First-principles data

Hf0.5Zr0.5O2 (polar orthorhombic Pca2₁) doped with Y on 6.25% of the cation sublattice and charge-balanced by vacancies on 1.56% of O sites, uniform switching with polar-spacer interchange, (001) film, ε_biax = -3%, one quasirandom Hf15Zr15Y2O63 cell by r2SCAN+rVV10 (remark: this method missed its lab check; real films switch at far lower fields) -> theoretical intrinsic coercivity from the steepest slope of the polarization-reversal path, forward 10.9 MV/cm, ideal coercive field from the steepest point of the switching energy profile, backward 8.6 MV/cm
wurtzite GaN doped with 16.7% Y on the cation sites, (0001) film, +1% biaxial strain, Ga40Y8N48 SQS cell, homogeneous polarization switching via the h-BN-like structure by r2SCAN (remark: the same calculation in r2SCAN+rVV10 missed its lab check; real films switch at far lower fields) -> theoretical intrinsic coercivity from the steepest slope of the polarization-reversal path, forward 33.9 MV/cm, ideal coercive field from the steepest point of the switching energy profile, backward 34.0 MV/cm
HfO2 (polar orthorhombic Pca2₁) doped with Sr on 3.12% of the cation sublattice and charge-balanced by vacancies on 1.56% of O sites, uniform cation-plane-crossing switching path through Pbcm (oxygen crosses), (111) film, ε_biax = -1%, one quasirandom Hf31SrO63 cell by LDA (remark: the same calculation in r2SCAN+rVV10 missed its lab check; real films switch at far lower fields) -> theoretical intrinsic coercivity from the steepest slope of the polarization-reversal path, forward 20.0 MV/cm, ideal coercive field from the steepest point of the switching energy profile, backward 21.4 MV/cm
Pca2₁ HfO2 with 6.25% Ce on the cation sites, uniform cation-plane-crossing switching path through Pbcm (oxygen crosses), (001) film, ε_biax = +2%, one quasirandom Hf30Ce2O64 cell by r2SCAN+rVV10 (remark: this method missed its lab check; real films switch at far lower fields) -> theoretical intrinsic coercivity from the steepest slope of the polarization-reversal path, forward 16.1 MV/cm, ideal coercive field from the steepest point of the switching energy profile, backward 16.1 MV/cm
wurtzite Ga0.75Sc0.25N doped with 4.17% Y on the cation sites, cell relaxed to zero stress, single Ga34Sc12Y2N48 SQS, all units switched together via the layered hexagonal phase by LDA (remark: the same calculation in r2SCAN+rVV10 missed its lab check; real films switch at far lower fields) -> theoretical intrinsic coercivity from the steepest slope of the polarization-reversal path, forward 22.0 MV/cm, ideal coercive field from the steepest point of the switching energy profile, backward 21.8 MV/cm
polar orthorhombic (Pca21) ZrO2 with La on 6.25% of the cation sites, Ge on 3.12% of the cation sites and compensating vacancies on 1.56% of the O sites, stress-free, one quasi-random Zr29La2GeO63 cell, uniform polarization reversal with the polar and spacer layers swapping roles by r2SCAN (remark: the same calculation in r2SCAN+rVV10 missed its lab check; includes an atom's hop to another site; real films switch at far lower fields) -> theoretical intrinsic coercivity from the steepest slope of the polarization-reversal path, forward 10.7 MV/cm, ideal coercive field from the steepest point of the switching energy profile, backward 5.2 MV/cm
Y,Ge-codoped polar orthorhombic (Pca2_1) ZrO2 with Y on 6.25% and Ge on 3.12% of the cation sites and compensating vacancies on 1.56% of the O sites, stress-free, one Zr29Y2GeO63 SQS, homogeneous ferroelectric reversal along the tetragonal-mediated path by r2SCAN (remark: the same calculation in r2SCAN+rVV10 missed its lab check; real films switch at far lower fields) -> theoretical intrinsic coercivity from the steepest slope of the polarization-reversal path, forward 7.8 MV/cm, ideal coercive field from the steepest point of the switching energy profile, backward 4.8 MV/cm
HfO2 (polar orthorhombic Pca2₁) doped with Mg on 3.12% of the cation sublattice and charge-balanced by vacancies on 1.56% of O sites, (111)-oriented film at +2% epitaxial strain, biaxial, one Hf31MgO63 special quasirandom structure, uniform switching through the t-phase by r2SCAN+rVV10 (remark: this method missed its lab check; the tetragonal structure is distorted; real films switch at far lower fields) -> theoretical intrinsic coercivity from the steepest slope of the polarization-reversal path, forward 13.6 MV/cm, ideal coercive field from the steepest point of the switching energy profile, backward 10.0 MV/cm